r2SCAN ΔSCF predicts that an O atom (neighbours Ga at 1.87 Å (which has 4 O), Zn at 2.02 Å (3 O), In at 2.06 Å (4 O); 2.64 Å from the defect) at an O vacancy holding one H (charge +1; as H on metal; the missing O was bonded to 2 Ga and 1 Zn; nearest metals Ga at 1.7 Å, Zn at 1.8 Å, Ga at 2.8 Å, Zn at 3.4 Å and Ga at 3.7 Å) in amorphous InGaZnO4 of low density (5.24 g/cm³) (remark: not checked against measurements; a learned potential made the glass; the structure isn't a minimum in HSE06; includes a lasting rearrangement of the glass; without the cell's charged background, about 0.2 eV higher per unit of positive charge) has an EB(O 1s) − ⟨EB(O 1s, defect-free film)⟩ of 1.01 eV. PBEsol ΔSCF on r2SCAN+rVV10 geometries gives an O atom (in C4H10AlO4; bonded to C and O; accepting an H bond from O) of the adsorbed product of the step O-AlMe(OiPr)* + O3 → O-Al(OiPr)(OOOMe)* (earlier: AlMe2(OiPr) monomer binds at O-H and loses Me as CH4) on (101) surface of α-cristobalite SiO2 with a single-silanol density of 4.9 nm⁻² (coverage 0.61 per nm²) (remark: not checked against measurements; the product may have lower forms; less sure, as electrons probably drifted into a level that the hole pulls down) an O 1s core-level shift with respect to O bound to another O in gaseous O3 of -2.07 eV. r2SCAN ΔSCF predicts that an O atom (neighbours Zn at 2.01 Å (which has 5 O), In at 2.17 Å (5 O), In at 2.23 Å (6 O), In at 2.31 Å (6 O); 3.99 Å from the defect) at interstitial H (charge -1; as H on metal; nearest metals In at 2.0 Å, In at 2.0 Å, In at 2.7 Å, In at 3.1 Å and In at 3.2 Å) in amorphous In-Zn-O with In:Zn = 5:1 (remark: not checked against measurements; a learned potential made the glass; usually not the lowest form at this charge; includes a lasting rearrangement of the glass; without the cell's charged background, about 0.2 eV higher per unit of positive charge) has an EB(O 1s) − ⟨EB(O 1s, defect-free film)⟩ of -0.48 eV. HSE06 ΔSCF gives an O atom (bonded to 1 Si at 1.53 Å; 0.0 Å from the defect's centre; 5.4 Å into the amorphous SiO2 from the interface) at an O dangling bond (backed by one Si) (charge -1; 5.5 Å into the amorphous SiO2 from the interface) in a stack of SiO2 on Si0.75Ge0.25(001) biaxially strained to the Si lattice constant (remark: atoms' shifts narrowly missed their lab check; one small model of the interface; the alloy is an ordered stand-in) an O 1s chemical shift relative to the same atom in the absence of the defect of -5.26 eV. HSE06 ΔSCF on r2SCAN geometries predicts that Ge on Si's site next to O on C's site in 4H-SiC (space group P63mc) (4H polytype, charge 0, on the Si site with 4 C at 1.89 to 1.90 Å and the C site with 4 Si at 1.89 Å, atom: O with 2 Si at 1.68 Å, part of the defect) (remark: such values missed their lab check) has an O 1s binding energy minus that of oxygen substituting for carbon in charge state +2 of -2.78 eV. LAK ΔSCF on r2SCAN geometries gives an O atom (bonded to 3 Zr at 2.06 to 2.11 Å; 4.2 Å into the amorphous ZrO2 from the electrode's outer plane) in a stack of amorphous ZrO2 between TiN(001) electrodes (remark: atoms' shifts narrowly missed their lab check; one small model of the interface; the stack has a lower, rebuilt form; the shift's zero is unsure by a few tenths of an eV) a ΔBE(O 1s) vs. the mean in amorphous ZrO2 at 3–5.5 Å from the metal of 0.34 eV. r2SCAN ΔSCF on HSE06 geometries predicts that an O atom (bonded to 2 Si at 1.61 Å with an angle of 145°; 3.5 Å from the defect's centre; 5.0 Å into the amorphous SiO2 from the interface) at an O vacancy (charge 0; 3.4 Å into the amorphous SiO2 from the interface) in a stack of Si(110)–SiO2 interface (remark: atoms' shifts narrowly missed their lab check; one small model of the interface) has an O 1s chemical shift relative to the same atom in the absence of the defect of -0.11 eV. r2SCAN ΔSCF predicts that an O atom (neighbours Zn at 1.89 Å (which has 4 O), Zn at 1.94 Å (4 O), In at 2.02 Å (6 O); 3.25 Å from the defect) at an O vacancy holding one H (charge -1; as H on metal; the missing O was bonded to 2 In and 1 Ga; nearest metals Ga at 1.7 Å, In at 2.1 Å, Zn at 2.7 Å, In at 3.4 Å and Zn at 3.5 Å) in amorphous multicomponent oxide with In, Ga and Zn cations in a mole ratio of 4:2:3 (remark: not checked against measurements; a learned potential made the glass; it may ionize in a larger cell; metals trap two of the electrons, and in HSE06 such forms are almost never as stable as charge +1; includes a lasting rearrangement of the glass; without the cell's charged background, about 0.2 eV higher per unit of positive charge) has an EB(O 1s) − ⟨EB(O 1s, defect-free film)⟩ of -1.24 eV. RPBE ΔSCF on r2SCAN+rVV10 geometries predicts that an O atom (in OS; bonded to S, and to Ir of the surface) of reacted SOCl2 (split into OS (on Ir) and 2 × Cl (on Ir)) on clean (111) surface of iridium (coverage 0.98 per nm²) (remark: not checked against measurements; other products may be lower) has a ΔBE(O 1s) vs. O bonded to S in SOCl2(g) (adsorbate-free surface work function Φ added) of -3.52 eV. HSE06 ΔSCF on r2SCAN geometries gives an O atom (neighbours Zn at 1.94 Å (which has 4 O), Zn at 1.97 Å (4 O), Zn at 2.07 Å (4 O), In at 2.14 Å (6 O)) in amorphous In-Zn-O with In:Zn = 1:2 (defect-free, quenched sample 2) (remark: not checked against measurements; a learned potential made the glass) an EB(O 1s) − ⟨EB(O 1s, defect-free film)⟩ of 0.44 eV. HSE06 ΔSCF on r2SCAN+rVV10 geometries predicts that an O atom (bonded to N, and to Hf of the surface) of intact adsorbed N2O on hydroxylated (-111) face of monoclinic-phase HfO2 bearing 2.3 terminal and 2.3 bridging OH groups per square nanometer (coverage 0.76 per nm²) (remark: not checked against measurements; less sure, as electrons probably drifted into a level that the hole pulls down) has an O 1s core-level shift with respect to N-bound O in gaseous N2O of -0.97 eV. RPBE ΔSCF on r2SCAN+rVV10 geometries predicts that an O atom (bonded to C, and to Ru of the surface; one of 2 alike) of intact adsorbed CoCp(CO)2 on Ru(0001)-p(2×2)-O (θ = 1/4, hcp sites) (coverage 0.99 per nm²) (remark: not checked against measurements) has a core-level O 1s binding-energy shift (relative to O bonded to C in gaseous CoCp(CO)2, after adding the adsorbate-free surface's work function) of -2.85 eV. HSE06 ΔSCF predicts that an O atom (bonded to 4 La at 2.31 to 2.96 Å; 5.3 Å into the amorphous La2O3 from the interface) in a stack of non-crystalline La2O3 layer over a non-crystalline SiO2 underlayer (remark: atoms' shifts narrowly missed their lab check; one small model of the interface) has an O 1s binding energy shift relative to the average inside the amorphous La2O3 of -0.16 eV. HSE06 ΔSCF on r2SCAN geometries predicts that an O atom (neighbours Ga at 1.98 Å (which has 4 O), Ga at 2.09 Å (4 O), In at 2.14 Å (6 O), In at 2.28 Å (5 O); 2.52 Å from the defect) at an O vacancy holding two H (charge 0; as two H on metals; the missing O was bonded to 1 In and 3 Ga; nearest metals Ga at 2.1 Å, Ga at 2.1 Å, In at 2.3 Å, Ga at 2.8 Å and In at 3.5 Å) in amorphous In-Ga-O with In:Ga = 1:5 (remark: not checked against measurements; a learned potential made the glass) has an EB(O 1s) − ⟨EB(O 1s, defect-free film)⟩ of -0.59 eV. HSE06 ΔSCF on r2SCAN geometries gives Ge(Si)–O(i) in β-Si3N4 (space group #176) (charge 0, atom: O with 1 N at 1.51 Å and 1 Si at 1.82 Å, part of the defect) (remark: such values missed their lab check) an O 1s binding energy minus that of oxygen substituting for nitrogen in charge state +1 of -2.46 eV. r2SCAN ΔSCF gives an O atom (neighbours Zn at 1.86 Å (which has 4 O), Zn at 1.90 Å (4 O), Zn at 1.93 Å (4 O); 2.78 Å from the defect) at an O vacancy holding one H (charge -1; as H on metal; the missing O was bonded to 4 Zn; nearest metals Zn at 1.8 Å, Zn at 1.8 Å, Zn at 2.2 Å, Zn at 2.7 Å and Zn at 3.3 Å) in amorphous Ga-Zn-O with Ga:Zn = 1:5 (remark: not checked against measurements; a learned potential made the glass; metals trap two of the electrons, and in HSE06 such forms are almost never as stable as charge +1; without the cell's charged background, about 0.2 eV higher per unit of positive charge) an EB(O 1s) − ⟨EB(O 1s, defect-free film)⟩ of -0.60 eV. r2SCAN ΔSCF gives Si(In)–O(i) in bixbyite In2O3 (charge +1, on the In site with 6 O at 2.13 to 2.23 Å, atom: O with 1 O at 1.48 Å and 1 Si at 1.73 Å, part of the defect) (remark: such values missed their lab check) an O 1s core-level shift relative to the perfect crystal of 2.81 eV, an O 1s initial-state CLS vs. defect-free bulk of 2.15 eV and a screening contribution to the O 1s binding-energy shift with respect to the pristine crystal of 0.66 eV. HSE06 ΔSCF gives an O atom (bonded to 2 Si at 1.61 to 1.64 Å with an angle of 178°; 2.5 Å into the amorphous SiO2 from the Si/SiO2 interface at the channel's upper face) in a stack of HfO2/SiO2 on Si(001) (model 2) (remark: atoms' shifts narrowly missed their lab check; one small model of the interface) an O 1s core-level shift relative to the mean binding energy inside the amorphous SiO2 on the channel's top face of -0.03 eV. r2SCAN ΔSCF gives an O atom (neighbours Ga at 1.82 Å (which has 3 O), Zn at 1.93 Å (4 O), In at 2.08 Å (5 O); 2.62 Å from the defect) at an O vacancy holding one H (charge +1; as H on metal; the missing O was bonded to 1 In and 2 Ga; nearest metals Ga at 1.8 Å, In at 1.9 Å, Ga at 2.2 Å, Ga at 3.6 Å and Ga at 3.7 Å) in amorphous In-Ga-Zn oxide (In:Ga:Zn = 1:2:1) (remark: not checked against measurements; a learned potential made the glass; includes a lasting rearrangement of the glass; without the cell's charged background, about 0.2 eV higher per unit of positive charge) an EB(O 1s) − ⟨EB(O 1s, defect-free film)⟩ of -0.14 eV. PBEsol ΔSCF on r2SCAN+rVV10 geometries gives an O atom (bonded to H and C, and to Al of the surface) of intact adsorbed iPrOH on bare alpha-Al2O3 (0001) (coverage 0.73 per nm²) (remark: not checked against measurements) a core-level O 1s binding-energy shift (relative to O bonded to H and C in gaseous iPrOH) of 1.22 eV. HSE06 ΔSCF on r2SCAN geometries gives Ge(Ga)–V(Ga) in beta-Ga2O3 (space group #12) (charge -2, on the Ga site with 4 O at 1.84 to 1.87 Å, atom: O with 3 Ga at 1.89 to 1.94 Å, 2.0 Å from the defect) (remark: such values missed their lab check) an O 1s XPS chemical shift vs. the equivalent site in the defect-free crystal of -1.96 eV and an O 1s XPS chemical shift vs. the mean of all oxygen sites in the defect-free crystal of -1.86 eV. r2SCAN ΔSCF predicts that Sn(Zr) in m-ZrO2 (charge 0, atom: O with 1 Sn at 2.10 Å and 3 Zr at 2.20 to 2.33 Å, 2.1 Å from the defect) (remark: such values missed their lab check) has an O 1s XPS chemical shift vs. the equivalent site in the defect-free crystal of 0.12 eV, an O 1s XPS chemical shift vs. the mean of all oxygen sites in the defect-free crystal of 0.34 eV, an O 1s BE shift due to initial-state effects, relative to the same lattice site in the pristine bulk of 0.20 eV and a screening contribution to the O 1s binding-energy shift with respect to the corresponding site in the pristine crystal of -0.08 eV. LAK ΔSCF on r2SCAN geometries gives an O atom (neighbours In at 2.11 Å (which has 5 O), In at 2.23 Å (6 O), In at 2.25 Å (5 O), In at 2.42 Å (5 O); 2.62 Å from the defect) at an O vacancy (charge 0; the missing O was bonded to 3 In; nearest metals In at 1.8 Å, In at 1.8 Å, In at 3.0 Å, In at 3.2 Å and In at 3.5 Å) in amorphous multicomponent oxide with In, Ga and Zn cations in a mole ratio of 10:1:1 (remark: not checked against measurements; a learned potential made the glass) an EB(O 1s) − ⟨EB(O 1s, defect-free film)⟩ of -0.20 eV. r2SCAN ΔSCF on HSE06 geometries gives an O atom (bonded to 2 Al at 1.77 to 1.90 Å and 1 In at 2.11 Å; 1.6 Å from the defect's centre; 0.7 Å into the amorphous Al2O3 from the interface) at an O vacancy (charge +2; 1.2 Å into the amorphous Al2O3 from the interface) in a stack of amorphous Al2O3 layer on a bixbyite-structured In2O3(001) substrate (remark: atoms' shifts narrowly missed their lab check; one small model of the interface) an O 1s chemical shift relative to the same atom in the absence of the defect of 1.30 eV. r2SCAN ΔSCF gives an O atom (neighbours Ga at 1.85 Å (which has 4 O), Ga at 1.87 Å (4 O), Zn at 2.09 Å (3 O); 3.16 Å from the defect) at an O vacancy (charge 0; the missing O was bonded to 1 In, 1 Ga and 2 Zn; nearest metals Zn at 1.6 Å, Ga at 1.8 Å, Zn at 1.8 Å, In at 2.9 Å and Zn at 3.4 Å) in amorphous multicomponent oxide with In, Ga and Zn cations in a mole ratio of 2:1:2 (remark: not checked against measurements; a learned potential made the glass) an EB(O 1s) − ⟨EB(O 1s, defect-free film)⟩ of 0.11 eV. r2SCAN ΔSCF on r2SCAN+rVV10 geometries gives an O atom (in C6H15O3Si; bonded to C and Si, and to Al of the surface) of reacted Si(OEt)4 (split into C6H15O3Si (on Al and Ru) and C2H5O (on Al and Ru)) on clean (110) surface of RuAl (coverage 1.00 per nm²) (remark: not checked against measurements; other products may be lower) a core-level O 1s binding-energy shift (relative to O bonded to C and Si in gaseous Si(OEt)4, after adding the adsorbate-free surface's work function) of -0.45 eV, an initial-state part of the O 1s shift (relative to O bonded to C and Si in gaseous Si(OEt)4, after adding the adsorbate-free surface's work function) of 2.04 eV and a final-state (screening) part of the O 1s shift (relative to O bonded to C and Si in gaseous Si(OEt)4, after adding the adsorbate-free surface's work function) of -2.49 eV. r2SCAN ΔSCF on r2SCAN+rVV10 geometries predicts that an O atom (bonded to C and Ti, and to Al of the surface; one of 3 alike) of intact adsorbed Ti(OMe)4 on clean (110) surface of NiAl (coverage 1.08 per nm²) (remark: not checked against measurements) has a core-level O 1s binding-energy shift (relative to O bonded to C and Ti in gaseous Ti(OMe)4, after adding the adsorbate-free surface's work function) of -0.25 eV, an initial-state part of the O 1s shift (relative to O bonded to C and Ti in gaseous Ti(OMe)4, after adding the adsorbate-free surface's work function) of 1.81 eV and a final-state (screening) part of the O 1s shift (relative to O bonded to C and Ti in gaseous Ti(OMe)4, after adding the adsorbate-free surface's work function) of -2.06 eV. HSE06 ΔSCF predicts that an O atom (bonded to 3 Hf at 1.99 to 2.12 Å; 1.2 Å into the amorphous HfO2 from the interface) in a stack of amorphous SiO2 capped with amorphous HfO2 (model no. 2) (remark: atoms' shifts narrowly missed their lab check; one small model of the interface) has an O 1s binding energy shift relative to the average inside the amorphous HfO2 of 0.07 eV. PBEsol ΔSCF on HSE06 geometries predicts that an O atom (bonded to 3 Al at 1.72 to 1.85 Å; 4.4 Å from the defect's centre; 5.1 Å into the amorphous Al2O3 from the interface at the Ga face (0001) of GaN) at an O vacancy (charge +2; 3.6 Å into the amorphous Al2O3 from the interface at the Ga face (0001) of GaN) in a stack of Al2O3/GaN(0001) (remark: atoms' shifts narrowly missed their lab check; one small model of the interface; the glass has partly ordered; includes a wider rearrangement of the stack) has an O 1s chemical shift relative to the same atom in the absence of the defect of 0.86 eV, a contribution of initial-state effects to the oxygen 1s XPS shift compared with the same atom without the defect of 0.82 eV and a final-state (screening) contribution to the O 1s binding energy shift relative to the same atom in the defect-free structure of 0.04 eV. r2SCAN ΔSCF on HSE06 geometries gives an O atom (bonded to 2 Si at 1.63 Å with an angle of 128°; 5.2 Å into the amorphous SiO2 from the interface at the Si face (0001) of 4H-SiC) in a stack of SiO2 on the polar faces of 4H-SiC (model 2) (remark: atoms' shifts narrowly missed their lab check; one small model of the interface) an O 1s binding energy shift relative to the average inside the amorphous SiO2 of 0.26 eV. r2SCAN ΔSCF predicts that an O atom (bonded to 1 Al at 1.84 Å and 2 Hf at 2.04 to 2.22 Å; bonded to the added Al; 2.0 Å into the monoclinic HfO2(010) from the electrode's outer plane) at Al on Ti's site (in the electrode's outer plane) in a stack of m-HfO2(010) with TiN(001) top and bottom electrodes and 3.7 additional O atoms per nm² (remark: atoms' shifts narrowly missed their lab check; one small model of the interface) has an O 1s chemical shift relative to the same atom in the absence of the defect of 0.27 eV. r2SCAN ΔSCF on r2SCAN+rVV10 geometries gives an O atom (bonded to 2 Si of the surface) of reacted N2O (split into N2 (with no bond to the surface) and O (on Si)) on bare Si(100), with buckled dimers (p(2×2)) (coverage 0.85 per nm²) (remark: not checked against measurements; other products may be lower) an O 1s core-level shift with respect to N-bound O in gaseous N2O of -5.56 eV, an O 1s initial-state shift vs. N-bound O in N2O(g) of -1.86 eV and a final-state relaxation contribution to the O 1s chemical shift from oxygen bonded to nitrogen in the free N2O molecule of -3.70 eV.